First-principles data

When MoOF4 adsorbed on methylated amorphous SiO2 as a model for SiOCH, with 2.8 Si–CH3 nm⁻² and 1.4 OH nm⁻² (1.45 nm² cell) is calculated with r2SCAN+rVV10 (remark: not checked against measurements; one patch of a glass that a learned potential made; the slab may have a lower form), the adsorption energy for molecular (undissociated) adsorption, negative if favorable is -0.91 eV.
When one impact of a neutral 6.8 eV Xe atom on bare (111) face of Pt (incident at 30° from the normal, on a line that passes 1.24 Å from Pt at the top and 1.32 Å from Pt at the top, slab at 0 K, depths below the host's highest atom, negative above it) is calculated with r2SCAN molecular dynamics (remark: one trajectory, not a mean), the potential energy gain after 122.3 fs is 1.93 eV, the potential energy gain after 152.3 fs is 2.21 eV, the potential energy gain after 210.4 fs is 2.01 eV, the potential energy gain after 239.1 fs is 1.83 eV, the potential energy gain after 267.8 fs is 1.79 eV and the potential energy gain after 325.5 fs is 1.44 eV.
We ran DD-PBE0 on HSE06 geometries on Cu replacing Si (CuSi) in 4H-silicon carbide (4H polytype, charge -2, spin 1/2, on the hexagonal site of Si, about Cs symmetry, nucleus: Cu with 4 C at 2.01 to 2.05 Å, part of the defect and with the most spin) and found that its net spin within the atom's Voronoi cell is 0.402 electrons.
When an In-site vacancy adjacent to a Ga-on-Zn antisite (VIn–GaZn) in IGZO (No. 10) (Ga and Zn ordered in rows, charge -1, spin 1/2, on the In site with 6 O at a mean 2.19 Å, about Cs symmetry, nucleus: Ga with 5 O at 1.85 to 2.17 Å, 4.63 Å from the atom with the most spin, mean of 2 alike) is calculated with DD-PBE0 on HSE06 geometries (remark: the isotropic part lacks core polarization), the gallium-69 contact hyperfine constant is -2.77 MHz and the dipolar hyperfine coupling T(⁶⁹Ga) (A∥ = A_iso + 2T) is 0.25 MHz.
We ran ωB97M-V//ωB97X-D3(BJ) on the gas-phase dissociation Ru(acac)2⁺ → Ru(acac)⁺ + acac (acac: acetylacetonato) (remark: not checked against measurements) and found that its reaction energy for dissociation at 0 K is 4.41 eV.
We ran PBEsol ΔSCF on r2SCAN geometries on Ru replacing Al (RuAl) in sapphire (alumina) (charge -1, atom: Al with 6 O at 1.80 to 2.00 Å, 3.3 Å from the defect) (remark: such values missed their lab check, which had only other elements) and found that its Al 2p XPS chemical shift relative to the defect-free host is -0.54 eV.
We ran RPBE//rev-vdW-DF2 on CH3C(O)2CHC(CH2)O* → CH3C(O)2CHC(CH)O* + H* on Ru(10-15) and found that its ETS − EIS, with the adsorbed reactant as initial state is 1.14 eV.
We ran r2SCAN on a N substitutional adjacent to a B substitutional (NSi–BSi) in diamond cubic silicon (charge -1, C3v symmetry, local vibrational mode: the highest of 2, 2-fold degenerate) and found that its fraction of the mode's kinetic energy localized on the defect's B atom is 0.79, its mode KE fraction on one Si at 2.01 Å from defect B (max. of 3 values) is 0.07, its fraction of the mode's kinetic energy on a Si atom 2.01 Å from the defect's B atom (2nd largest fraction among 3 such atoms) is 0.07 and its kinetic energy fraction of the mode localised on the 3rd largest contributor of the 3 Si neighbours at 2.01 Å from the defect B is 0.07.
We ran scalar-relativistic MP2 on the Ti–Xe pair (neutral atoms, isolated) (lowest electronic state found, relative to the separate atoms) (remark: not checked against measurements) and found that its interaction energy ΔE_int at 0.9 Å is 276.3 eV, its interaction energy ΔE_int at 1 Å is 187.6 eV, its interaction energy ΔE_int at 1.1 Å is 126.7 eV, its interaction energy ΔE_int at 1.2 Å is 85.93 eV, its interaction energy ΔE_int at 1.3 Å is 60.09 eV and its interaction energy ΔE_int at 1.4 Å is 42.20 eV.
We ran HSE06 on an interstitial Mo atom (Mo_i) in monoclinic hafnium oxide (charge -1, spin 1/2, about C1 symmetry, nucleus: Hf with 7 O at 2.03 to 2.26 Å, 3.59 Å from the atom with the most spin) (remark: hardly checked against measurements for such a metal; the isotropic part lacks core polarization) and found that its A_iso(¹⁷⁷Hf) is 6.28 MHz and its ¹⁷⁷Hf anisotropic hyperfine parameter b (A∥ = a + 2b) is 0.58 MHz.
When the aqueous equilibrium [Ru(H2O)6]³⁺ + CH4N2S ⇌ [Ru(CH4N2S)(H2O)5]³⁺ + H2O (ligand, in any protonation state: thiourea) is calculated with PBE0-D3(BJ)/SMD//B3LYP-D4 with 12 explicit outer waters (remark: the same calculation in ωB97M-V/SMD missed its lab check; the method's mean absolute error on like measurements is 2.2 log units; a structure keeps a stray imaginary mode), the binding constant expressed as log10 K at 25 °C is 6.9.
We ran r2SCAN on r2SCAN+rVV10 geometries on a Cl atom (bonded to Mo, and to Ti of the surface; one of 2 alike) of intact adsorbed MoO2Cl2 on bare C54-TiSi2(001) (coverage 0.64 per nm²) (remark: the thin slab distorts; the surface is metastable, as it has a lower form; partly dissociated, with a bond stretched by over 18%; at best metastable, as a reacted form is lower) and found that its net Bader charge of the chlorine atom in the ground state is -0.67 e, its final-state Bader charge of Cl, including the core-hole charge is -0.05 e, its core-hole-induced increase in the adsorbate's Bader electron count (overestimates CT) is 0.53 and its range of initial-state Cl 2p3/2 core-level shifts among like atoms (max − min) is 0.25 eV.
We ran r2SCAN+rVV10 on the reaction Mo(C6H6)2 → Mo(C6H6)* + C6H6 at a full inhibitor layer of acetic acid (bound by AcOH + NH2* → C2H3O2* + NH3; 4.3 per nm²) on a-Si3N4 with 4.3 NH2/nm² and 4.3 NH/nm² (1.16 nm² cell) (remark: not checked against measurements; from a constrained structure, not a true saddle; its edge-sharing tetrahedra may be unusually reactive; one patch of a glass that a learned potential made; the slab has a lower form; the true top may be higher) and found that its reaction barrier from the adsorbed state is 1.22 eV.
We ran RPBE//rev-vdW-DF2 on HCO(ads) on Cl-precovered Rh(111) with an Cl areal density of 6.0 × 10^14 cm⁻² (1.01 nm² cell) (remark: the same calculation in rev-vdW-DF2 missed its lab check on clean surfaces; an adsorbed state may be short-lived) and found that its coverage-induced change in adsorption energy from the clean surface (positive if weaker) is 0.38 eV.
When an unsupported (001) slab of rutile TiO2 (space group P42/mnm) containing 10 cation layers (2×2 cell, with 4 HCl taken up on each face per 84 Å² cell) is calculated with r2SCAN+rVV10 (remark: not checked against measurements; sensitive to the arrangement of H; the k-mesh can miss a band edge), the IP (average of both sides) is 8.02 eV, the mean of the top- and bottom-surface EAs is 5.63 eV and the computed bandgap (counting any surface states) is 2.39 eV.
We ran PBEsol ΔSCF on r2SCAN geometries on a W atom (bonded to 2 O at 2.20 to 2.34 Å and 9 W at 2.65 to 3.28 Å; in the electrode's outer plane) in a stack of W(110)–amorphous HfO2–W(110) junction with O added at an areal density of 6.2 nm⁻² (remark: atoms' shifts narrowly missed their lab check; one small model of the interface; the stack has a lower, rebuilt form) and found that its W 4f7/2 binding energy relative to the Fermi level, calibrated to one measured line is 31.30 eV, its EB(W 4f) − mean EB(W 4f, electrode interior) is 0.18 eV, its W 4f XPS shift (initial-state part, referenced to the average peak position inside the electrode) is 0.27 eV and its final-state contribution to the W 4f core-level shift relative to the mean line inside the electrode is -0.09 eV.
We ran rev-vdW-DF2//r2SCAN+rVV10 on the reaction Co* + 2 Cl* + 2 CH3OH(g) → Co vacancy + Co(OCH3)2(g) + 2 HCl(g) at a top Co atom (originally bonded to 5 Cl) on CoCl2(10-14) (1.49 nm² cell) (remark: r2SCAN+rVV10 missed its lab check on which materials etch) and found that its overall energy of reaction per atom etched is 3.33 eV.
When TiBr2(a) → TiBr(a) + Br(a) on the Al-terminated (110) face of Al3Ti is calculated with rev-vdW-DF2 (remark: this method puts whole depositions too far uphill; the program warned about an electronic state), the reaction energy relative to isolated adsorbed species, without coadsorbate interactions is 0.60 eV.
We ran RPBE on Pd at the coincidence interface of Cu(111) with Ta-terminated WC-type TaN(0001) (one solute atom per 0.66 nm², matched at 4:3 surface cells, rotated by 30°, TaN strained by -0.6% and -0.6%) (remark: the same calculation in r2SCAN missed its lab check; an idealized interface, with no sites tried inside the TaN; the conductor would break within itself first) and found that its free-surface minus interface segregation energy per solute atom (Rice-Wang, negative = embrittling), with the solute on the Cu fracture surface is 0.08 eV.
We ran rev-vdW-DF2//r2SCAN+rVV10 on the reaction Ru(tmm)(CO)3 → Ru(tmm)(CO)2* + CO* (Ru(tmm)(CO)3 = tricarbonyl(trimethylenemethane)ruthenium) at a full inhibitor layer of 3-hexyne (bound by hexyne → C6H9* + ½ H2; 3.3 per nm²) on bare Mo(110) slab (1.54 nm² cell) (remark: not checked against measurements; from a constrained structure, not a true saddle) and found that its transition-state energy relative to the separated reactants is 1.64 eV, its reaction barrier from the adsorbed state is 2.06 eV and its shift of the transition-state energy by the inhibitor, inhibited less uninhibited surface, each at its best site is 6.39 eV.
We ran ωB97M-V//ωB97X-D3(BJ) on the gas-phase dissociative ionization e⁻ + SiMe3(OH) → SiMe3 + OH⁺ + 2 e⁻ (remark: not checked against measurements) and found that its thermodynamic threshold (T = 0 K) is 18.63 eV.
We ran ωB97X-D3(BJ) on gaseous nacnac (name: the neutral radical of the N,N'-dimethyl-2,4-pentanediiminato ligand) and found that its E_ZPE is 5.184 eV.
We ran r2SCAN on Cl_O in amorphous In-Zn oxide (In:Zn = 2:1) (charge -1, as a chloride ion, with two electrons trapped near it, with Cl bonded to In at 2.56 Å, In at 2.70 Å, In at 2.83 Å, In at 3.00 Å) (remark: a learned potential made the glass; in a larger cell the conduction band may take its electrons) and found that its ω_max of the defect (harmonic, host fixed) is 244 cm^-1 and its AIM charge q(Cl) of that atom is -0.68 e.
We ran PBE0-D3(BJ) on r2SCAN+rVV10 geometries on one H2O molecule in a-C:H network whose H atomic fraction is 36% (represented by C96H54) (remark: not checked against measurements; the glass is a bond-switching model; for the intact gas, which may also react with the glass) and found that its dissolution energy at the most favourable site (referenced to the free gas, negative for binding, 5-cell median) is -0.47 eV.